First-principles data

In incorporated on the Ge sublattice (InGe) in Cu3Ge (#187) (1/9 substitution) was studied in DFT (PBEsol), where its length of lattice vector a equals 2.707 angstrom, its unit cell dimension c equals 8.216 angstrom, its average of the 12 shortest interatomic distances from the doping site equals 2.718 angstrom and its change in average atomic volume equals 1.484 %. Ga2AlAs2Sb (Cm) was studied in DFT (PBE), where its formation energy from the elements equals -0.3 eV/atom. Within GLLB-SC, Si3C2Ge (#20) is found to have an electron effective mass of 0.26 m0. Within DFT-LDA, Mo4S3Te5 (#6) (remark: doubtful: it includes the strain energy of another functional's geometry) is found to have a formation energy from the elements of -0.5 eV/atom. Within DFT-LDA, As substituting for S (site 2 of 4) in NbMoS4 (P-3m1) (12.5% As) is found to have a DOS within ~0.4 eV of E_F of 0.370 states/eV per atom. RuNiGaAl (#99) was studied in DFT (PBE), where its DOS within ~0.2 eV of E_F equals 0.346 states/eV per atom and its Fermi velocity averaged over the Fermi surface equals 5.319 10⁵ m/s. A neutral Nb vacancy in NbW3Mo3 (R3m) (28-atom cell, from the pure elements) was studied in SevenNet-0 (machine-learned potential), where its energy of formation equals 3.0 eV. CuGaSSe (010) (#9) (film 11.7 angstroms in thickness) was studied in DFT (PBE), where its E_surf equals 0.3 J m-2. Within DFT (r2SCAN), Mo incorporated on the Hf sublattice (MoHf) in HfZr3C4 (#65) (1-in-4 doping, with -2.4% equibiaxial strain parallel to (110)) is found to have a substitution energy E_sub of 2.0 eV. Within HSE06@PBE, a free-standing 2D crystal of WMo3SSe7 (#8) (2-layer stack) (remark: doubtful) is found to have an ionization potential (IP) of 5.4 eV. Within DFT (PBE), GeSi5N8 (#6) is found to have an electron effective mass of 0.47 m0. Within WC, Te incorporated on the Sb sublattice (TeSb) (site 3 of 5) in In4GaSb5 (#160) (dopant: Te, 20%) (remark: doubtful) is found to have a DOS within ~0.4 eV of E_F of 0.274 states/eV per atom. Within LAK, LuF3 (10-10) (#164) (film 13.4 angstroms in thickness) (remark: doubtful: it includes the strain energy of another functional's geometry) is found to have an E_surf of 0.5 J m-2. Within DFT (PBEsol), a neutral Sc monovacancy (VSc) in ScInN2 (#166) (periodic cell with 28 atoms) is found to have an average nearest-neighbor outward relaxation at the defect site of 0.172 angstrom and a maximum atomic displacement in the host lattice of 0.173 angstrom. MgZn3O4 (#221) was studied in DFT (PBE), where its ρ_calc equals 5.866 g/cm3, its ⟨d_NN⟩ equals 2.159 angstrom, its length of lattice vector a equals 4.318 angstrom, its average bond length from Mg to its 6 closest atoms equals 2.159 angstrom and its average bond length from Zn to its 6 closest atoms equals 2.159 angstrom. InScAl2O6 (010) (#14) (film 7.7 angstroms in thickness) was studied in DFT (PBEsol), where its ionization potential (IP) equals 6.3 eV. CuPt-ordered InGaSb2 (11-20) (film 4.5 angstroms in thickness) was studied in DFT (PBEsol), where its ionization potential (IP) equals 4.8 eV. As (#221) was studied in MACE-MPA-0 (machine-learned potential), where its polycrystalline shear modulus in the Voigt-Reuss-Hill approximation equals 43.53 GPa, its Hill-averaged Young's modulus equals 111.3 GPa, its single-crystal elastic constant C11 equals 217.2 GPa, its single-crystal elastic constant C12 equals 17.37 GPa and its single-crystal elastic constant C44 equals 23.03 GPa. As measured, As (R-3m) has a Young's modulus of 75.8 GPa. ZnS (001) (#136) (film 3.8 angstroms in thickness) was studied in DFT (PBE), where its ionization potential (IP) equals 6.4 eV. When ZnS (phase not stated) is measured, the ionisation energy is 7.5 eV. Within PBE0@PBE, cotunnite-type CaF2 (001) (film 7.0 angstroms in thickness) is found to have a computed electronic band gap of 9.6 eV. Experimentally, bulk CaF2 (fluorite, Fm-3m) has a band gap of 12.0 eV. A free-standing 2D crystal of InSbTe3 (#160) (2-layer stack) was studied in PBE+D3(BJ) (remark: doubtful), where its ionization potential (IP) equals 4.3 eV. Within hybrid DFT (HSE06), a neutral Ba monovacancy (VBa) in Ba2ZrTiO6 (#225) (periodic cell with 30 atoms) (remark: doubtful) is found to have a total spin moment per cell of 2 Bohr magnetons. Within DFT (r2SCAN), NbSe2 (#194) (remark: doubtful: it includes the strain energy of another functional's geometry) is found to have a formation energy from the elements of -1.0 eV/atom. Within bond-order (force field), the (11-20) surface of wurtzite CdSe (P63mc) (8.6 Å film) is found to have an E_surf of 0.7 J m-2. Within DFT (PBE), C substituting for N (site 1 of 2) in beta-Si3N4 (P63/m) (1 in 16) is found to have a length of lattice vector a of 7.702 angstrom, a unit cell dimension c of 2.952 angstrom, an average of the 3 shortest interatomic distances from the doping site of 1.815 angstrom and a change in average atomic volume of 1.291 %. CdHgS2 (R3m) was studied in hybrid DFT (HSE06), where its computed electronic band gap equals 1.1 eV. Si2CGe (100) (#115) (film 12.2 angstroms in thickness) was studied in DFT (PBEsol), where its ⟨d_NN⟩ equals 2.052 angstrom, its slab thickness d between the centres of the outermost atoms equals 12.01 angstrom and its closest atom–atom distance equals 1.833 angstrom. Within PET-MAD-S 1.6 (machine-learned potential), a neutral Pb monovacancy (VPb) in tetragonal PbTiO3 (30-atom supercell, referenced to the pure elements) is found to have an energy of formation of 4.5 eV. Cs4BaNa7 (#164) was studied in MACE-MPA-0 (machine-learned potential), where its polycrystalline shear modulus in the Voigt-Reuss-Hill approximation equals 1.53 GPa, its Hill-averaged Young's modulus equals 3.95 GPa, its maximum zone-centre vibrational frequency of the computational cell equals 81.70 cm⁻¹ and its energy relative to the composition-weighted average of CsBa2 and CsNa2 in their P63/mmc forms equals 15.10 meV/atom. Within DFT-LDA, a (110) slab of sinoite (Si2N2O) (film 14.0 angstroms in thickness) is found to have an E_vac − E_CBM of 3.3 eV. A (100) slab of Na2Au3 (approx. thickness 7 Å, Ag instead of the outermost Au) was studied in DFT (PBEsol), where its computed electronic band gap equals 0.0 eV. LiInSe2 (010) (#33) (film 8.6 angstroms in thickness) was studied in PBE0@PBE, where its E_vac − E_CBM equals 3.6 eV.